First-principles data

compound & symmetry & case & functional & remark & result \\
\hline
gas-phase reaction WCl5 + Si(OCH3)(OSiH3)3 → W(OSi(OSiH3)3)Cl4 + CH3Cl & - & second reactant: a molecular model of a methoxy group; surface modeled: silica & PBE0-D3(BJ)//ωB97X-D3(BJ) & not checked against measurements; strong spin-orbit coupling is left out & transition-state enthalpy at 298 K (relative to the separated reactants, doublet path, step 2 of 2) 48.7 kJ/mol \\
wet-etch reaction in which aqueous HF$_2$⁻ breaks the Si-Si bond of silicon modeled as a SiH$_2$(SiH$_3$)-SiH$_3$ cluster & - & associative pathway, 3 additional explicit waters, etchant concentration 1 mol/L & r2SCAN-D4/SMD//B3LYP-D4 & this method missed its lab check; rough, as its top isn't a saddle & largest free energy barrier at 25 °C measured from the reactants or any preceding minimum 108.8 kJ mol⁻¹; log10 of the reaction rate per bond in 1/s from the Eyring equation at 25 °C with 1 M etchant -6.3 \\
free pair of neutral aluminum atoms & - & lowest-energy electronic state found & scalar-relativistic r2SCAN & - & excitation energy from the lowest to the next electron configuration found at 0.6 Å 0.59 eV; excitation energy from the lowest to the next electron configuration found at 0.7 Å 0.30 eV; excitation energy from the lowest to the next electron configuration found at 0.8 Å 0.69 eV; excitation energy from the lowest to the next electron configuration found at 0.9 Å 0.71 eV; excitation energy from the lowest to the next electron configuration found at 1 Å 0.56 eV; excitation energy from the lowest to the next electron configuration found at 1.1 Å 0.41 eV \\
a-SiO$_2$ with a surface OH coverage of 4.1 per nm² & - & MoOF4 adsorbed on a full inhibitor layer of acetic acid (bound by AcOH + OH* → C2H3O2* + H2O; 3.4 per nm²), less one molecule per cell,, slab cell with a surface area of 1.45 nm² & r2SCAN+rVV10 & one patch of a glass that a learned potential made; the slab has a lower form & minimum interatomic distance between Mo of the adsorbed molecule and O of the substrate surface 2.35 angstrom; Mo height of the precursor above the pristine layer's top heavy atom -1.5 angstrom; Bader net charge of the adsorbate -0.09 e \\
β-Ga$_2$O$_3$ & #12 & La-for-Ga substitution (LaGa), 4i Wyckoff site, 6 O neighbours, mean distance 2.00 Å, chemical potentials set to the elemental phases & HSE06 & a hybrid suits this metal reservoir poorly; not checked against measurements & formation energy with the Fermi level at midgap -1.89 eV; energetically most favorable charge state, Fermi level halfway between VBM and CBM 0.00 e; formation energy at the VBM for charge state 0 -1.89 eV \\
gaseous TaCl5(PH3)⁻ & - & doublet, anion of: pentachloro(phosphine)tantalum & ωB97X-D3(BJ) & - & largest Cl–Ta–P bond angle 174 degrees \\
the reaction Ru(chd)(CO)3* → Ru(CO)3* + chd* on Ru/Si-terminated CsCl-type RuSi(110) & - & chd: 1,3-cyclohexadiene & harmonic transition-state theory on rev-vdW-DF2 & this method missed its lab check on barriers; the path may rise further; only an estimate, as no saddle converged & 200 °C forward rate constant, log10(k/s⁻¹) 8.7; 300 °C forward rate constant, log10(k/s⁻¹) 9.3; 400 °C forward rate constant, log10(k/s⁻¹) 9.8; log10 of the reverse rate constant in s⁻¹ at 300 °C, per site at unit coverages -7.5; log10 γ at 300 °C, γ = reaction probability per gas-surface collision -2.9 \\
low-density amorphous InGaZnO$_4$ (4.75 g/cm³) & - & O atom (bonded to 1 In, 1 Ga and 1 Zn; 2.46 Å from the defect) at an O vacancy holding two H (charge +2; as one H on metal and a hydroxyl; the missing O was bonded to 2 In, 1 Ga and 1 Zn; nearest metals Ga at 1.9 Å, In at 2.2 Å, In at 2.6 Å, Zn at 2.6 Å and Zn at 3.5 Å) & r2SCAN & not checked against measurements; a learned potential made the glass; without the cell's charged background, about 0.2 eV higher per unit of positive charge; with the core hole its sign may differ & O 1s XPS binding energy shift (initial-state approximation) referenced to the mean of all O sites in the defect-free film 0.01 eV; initial-state O 1s core-level binding energy shift relative to the same atom in the defect-free structure 0.43 eV \\
reaction TeO(OH)$_2$(g) → TeO(OH)(g) + OH(g) & - & - & PBE0-D3(BJ)//ωB97X-D3(BJ) & not checked against measurements & 0 K bond dissociation energy 3.06 eV \\
beta-Si$_3$N$_4$ & #176 & vacant N site next to a vacant Si site (VN–VSi), charge +1, spin 1, on the N site with 3 Si at a mean 1.73 Å, about C1 symmetry, nucleus: N with 2 Si at 1.64 Å, 3.09 Å from the atom with the most spin & HSE06 & - & principal component of A(¹⁴N) with the smallest absolute value 9.12 MHz; intermediate-magnitude principal value of the ¹⁴N hyperfine tensor 10.5 MHz; largest-magnitude principal component of the nitrogen-14 hyperfine interaction 17.1 MHz; core contribution to A$_{iso}$(¹⁴N) -2.80 MHz \\
Hf(N(CH3)2)3(NH2) adsorbed on Hf/N-terminated HfN(100) & - & - & rev-vdW-DF2 & - & q$_{ads}$ (Bader) -0.69 e; adsorption-induced work function shift Δφ for a surface area of 1.54 nm² per adsorbate -0.25 eV; maximum harmonic vibrational wavenumber of the adsorbate 3445 cm^-1 \\
reaction Sc(MeCp)3(g) + 3 Al(CH3)3(g) → Al3Sc(s) + 9/2 cyclo[C(CH2)CHCHCHCH](g) + 21/2 H2(g) & - & - & ωB97M-V with measured sublimation enthalpies and rev-vdW-DF2's formation energy of the solid & this method missed its lab check & enthalpy of reaction at 298 K 11.30 eV \\
corundum (Al$_2$O$_3$) & - & interstitial N atom (N$_{i}$), charge state -3, free-carrier scattering neglected, defect concentration 1 × 10²⁰ cm⁻³, directionally averaged & HSE06 (partly with r2SCAN force constants) + T-matrix and Boltzmann transport & the same calculation in r2SCAN missed its lab check on dopants that give free carriers; the defect's scattering is probably a little low & lattice thermal conductivity at room temperature with a boundary scattering length of 20 nm 9.69 W/mK; lattice thermal conductivity at room temperature with a boundary scattering length of 100 nm 14.9 W/mK; lattice thermal conductivity at room temperature with a boundary scattering length of 1000 nm 22.1 W/mK \\
isolated Pd⁰–Re⁰ atom pair & - & lowest-lying state found, measured from the free-atom dissociation limit & scalar-relativistic Hartree-Fock & not checked against measurements; lacks spin-orbit coupling, which matters here & interaction potential at an internuclear distance of 1.1 Å 151.7 eV; interaction potential at an internuclear distance of 1.2 Å 95.13 eV; interaction potential at an internuclear distance of 1.3 Å 60.20 eV; interaction potential at an internuclear distance of 1.4 Å 38.79 eV; interaction potential at an internuclear distance of 1.5 Å 25.72 eV; interaction potential at an internuclear distance of 1.6 Å 17.18 eV \\
a-In-Ga-Zn-O (In:Ga:Zn = 1:3:2) containing an O_i defect & - & site forming a peroxide in charge state 0, one O bonded to Ga (1.87 Å) and Zn (2.05 Å), the other to Zn (2.07 Å) and In (2.14 Å) & HISS & a learned potential made the glass; not checked against measurements, and a related check on crystals missed; one site in one model & E$_c$ − ε(0/2-) 1.52 eV; ε(0/2-) − E$_v$ 2.32 eV \\
BN & #216 & F-for-N substitution (FN), q = +2, without phonon-carrier scattering & PBEsol (partly with r2SCAN force constants) + T-matrix and Boltzmann transport & the same calculation in r2SCAN missed its lab check on dopants that give free carriers; the defect's scattering is probably a little low & defect density required to reduce the lattice thermal conductivity by 10% at room temperature 7e+18 cm⁻³; defect density required to reduce the lattice thermal conductivity by 50% at room temperature 1.1e+20 cm⁻³ \\
tetragonal P42/nmc Hf$_{0.5}$Zr$_{0.5}$O$_2$ & - & Hf$_{16}$Zr$_{16}$O$_{64}$ SQS supercell, one configuration, matched to the polar phase's (101) plane at -1% biaxial strain, own lowest-energy orientation & r2SCAN+rVV10 & this method missed its lab check & one third of the trace of the static dielectric tensor at fixed strain 49.6; strain-clamped static relative permittivity normal to the film, c axis at about 45° to the normal 45.9; lowest principal low-frequency permittivity at constant strain, electronic plus ionic 17.5; intermediate principal static dielectric constant at constant strain 61.0; largest principal static relative permittivity ε^S 70.3 \\
a-TiO$_2$ with 4.1 OH groups per nm² after chemisorption of Ru(DMBD)(CO)$_3$ as Ru(DMBD)(CO)$_2$* with loss of CO & - & reaction Ru(dmbd)(CO)2* + H2 → Ru(dmbd)(CO)2(H2) (which leaves the surface), slab cell with a surface area of 1.46 nm² & HSE06-D3(BJ)//r2SCAN+rVV10 & not checked against measurements; one patch of a glass that a learned potential made & activation energy E$_a$ referenced to the adsorbed state 0.70 eV; apparent activation energy relative to the separated reactants 0.41 eV; energy of the adsorbed products relative to the separated reactants -0.26 eV; reaction energy from the separated reactants to the separated products 0.66 eV; byproduct desorption energy, E$_{des}$ 0.92 eV \\
bare (111) face of copper & - & HfCl4 adsorbed, in-plane cell area 0.88 nm², pressure of the gas 10 Pa & transition-state theory on optB88-vdW//r2SCAN+rVV10 & not checked against measurements & log10 θ$_{eq}$ of the intact molecule at 250 °C, neglecting reactions -5.9 \\
reactant complex of the gas-phase ligand exchange Ir(EtCp)(chd) + AlH3 → IrH(chd) + AlH2(EtCp) & - & singlet; chd: 1,3-cyclohexadiene & r2SCAN-D4//ωB97X-D3(BJ) & not checked against measurements & relative enthalpy ΔH at 298 K (isolated reactants taken as zero) -52.9 kJ mol⁻¹ \\
oxidation of the Si–Ge bond in the SiGe cluster model SiH(OH)$_2$-GeH$_3$ by HO$_2$⁻ in water & - & multistep oxidation in 1 M etchant with 3 extra explicit solvent waters & ωB97M-V/SMD//B3LYP-D4 & this method missed its lab check & electronic energy of the entrance-channel complex relative to the separated-reactant asymptote -76.4 kJ mol⁻¹; electronic energy change from the separated reactants to the first transition state (forming the Si-O bond) -53.2 kJ mol⁻¹; adduct-intermediate electronic energy measured from the reactants at infinite separation -71.3 kJ mol⁻¹; electronic energy of the second transition state relative to the separated reactants (Ge-O forms, Si-Ge breaks, O-O breaks and H transfer) -49.1 kJ/mol; E$_{elec}$(PC) rel. to isolated reactants -542.6 kJ mol⁻¹ \\
monoclinic HfO$_2$ & #14 & La-for-Hf substitution next to an interstitial H atom (La$_{Hf}$–H$_{i}$), charge +1, spin 1/2, about C1 symmetry, nucleus: Hf with 7 O at 2.00 to 2.32 Å, 2.1 Å from the atom with the most spin & r2SCAN on HSE06 geometries & the isotropic part lacks core polarization & isotropic hyperfine coupling constant of ¹⁷⁷Hf -19.9 MHz; axial part (A∥ − A$_{iso}$)/2 of the ¹⁷⁷Hf hyperfine tensor -1.11 MHz \\
Si & - & substitutional S next to an interstitial O atom (S$_{Si}$–O$_{i}$), charge +1, spin 1/2, about C1 symmetry, nucleus: S with 3 Si at 2.26 to 2.36 Å, part of the defect, 2.93 Å from the atom with the most spin & PBEsol on HSE06 geometries & - & ³³S NQCC 12.6 MHz; Voronoi atomic spin population ρ 0.050 electrons \\
free-standing fluorite (Fm-3m) CeO$_2$(110) slab with 8 cation layers & - & 6 H$_2$O(ads) per side per cell, cell area 42 Å² & r2SCAN+rVV10 & this method missed its lab check & surface energy per unit area (mean of both faces, relative to the crystal and free H2O at 0 K) -0.81 J m-2; ΔE per adsorbed H$_2$O with respect to the clean film (negative when adsorption is favored) -0.975 eV \\